Simulation summary

Calculations on AgCuBr2 (P-4m2) with r2SCAN meta-GGA yield a shear modulus μ of 4 GPa and an elastic modulus of 13 GPa.
With r2SCAN meta-GGA, we obtain for CuLa2SiN4 (#2) a D_calc of 5.88 g/cm³, a formation energy ΔEcp relative to the most competing phases of 131 meV per atom, a cohesive energy (E_coh) of 5.57 eV/atom and a density of states at the Fermi level of 0.08 per eV per atom.
With r²SCAN+rVV10, we obtain for CoMg2Se3 (#31) a net spin moment of 0.00 μB per atom.
Calculations on CoPrO3 (#62) with r²SCAN+U (remark: 4f moments left out) yield a net spin moment of 0.40 μB per atom.
With r²SCAN+rVV10, we obtain for PtIn2Te5 (R-3m) a volume per atom of 28.1 Å3/atom.
With r2SCAN meta-GGA, we obtain for Zr2Ge (Fddd) an enthalpy of formation of -0.79 eV/atom.
Calculations on Fe2Ga3Al5 (Cm) with r2SCAN meta-GGA yield a calculated band gap of 0.00 eV.
Calculations on NbFeB2 (Pnma) with r2SCAN meta-GGA yield a maximum magnetic moment on an individual atom of 2.15 μ_B, a saturation magnetization of 0.00 T, an abs((N_↑ − N_↓)/(N_↑ + N_↓)) at EF of 0.00 % and an energy gain of the FM state over the most stable alternative spin configuration of -103 meV per magnetic atom.
With r2SCAN meta-GGA, we obtain for Fe3Pd3Pt2 (C222) a maximum magnetic moment on an individual atom of 3.44 μ_B, a saturation magnetization of 1.19 T, an abs((N_↑ − N_↓)/(N_↑ + N_↓)) at EF of 32 % and an energy gain of the FM state over the most stable alternative spin configuration of 77 meV per magnetic atom.
Calculations on Mg3O5Se (#62) with r²SCAN+rVV10 yield a net spin moment of 0.00 μB per atom.
Calculations on IrScH6 (#166) with r2SCAN meta-GGA yield a D_calc of 6.64 g/cm³, a formation energy ΔEcp relative to the most competing phases of 101 meV per atom and a cohesive energy (E_coh) of 3.45 eV/atom.
With r2SCAN meta-GGA, we obtain for κ-Ga2O3 an enthalpy of formation of -2.07 eV/atom. In experiments on Ga2O3 (C2/m), the formation enthalpy is -2.23 eV/atom.
Calculations on MnTi6Ge (#12) with r2SCAN meta-GGA yield a volume per atom of 15.9 Å3/atom.
Calculations on Al2MoNbTi4 (#38) with r2SCAN meta-GGA yield a bulk modulus of 140 GPa.
Calculations on Ir3Cr2Ti (#123) with r2SCAN meta-GGA yield an enthalpy of formation of -0.46 eV/atom.
With r2SCAN meta-GGA, we obtain for MoC (#109) a shear modulus μ of 258.8 GPa and an elastic modulus of 629 GPa.
With r2SCAN meta-GGA, we obtain for CrFe3Cu2O8 (#17) a volume per atom of 10.3 Å3/atom.
Calculations on alpha-Mo3Bi2O12 with r²SCAN+rVV10 yield a net spin moment of 0.00 μB per atom.
With r2SCAN meta-GGA, we obtain for a (001)-oriented GaHgMn2 surface (#123) a work function Φ of 3.97 eV.
Calculations on a (211)-oriented GaMn surface (#51) with r2SCAN meta-GGA yield a surface energy σ of 1.16 J/m².
Calculations on SrCoO2F (P21) with HSE06 hybrid DFT yield a net spin moment of 0.00 μB per atom.
Calculations on TiNdTe3 (#62) with r²SCAN+rVV10 yield a volume per atom of 29.1 Å3/atom.
With r2SCAN meta-GGA, we obtain for FeTi6C7 (#148) an enthalpy of formation of -0.70 eV/atom.
With r2SCAN meta-GGA, we obtain for MnHfB4 (#191) a D_calc of 8.64 g/cm³, a formation energy ΔEcp relative to the most competing phases of 30 meV per atom, a cohesive energy (E_coh) of 6.40 eV/atom and a density of states at the Fermi level of 0.12 per eV per atom.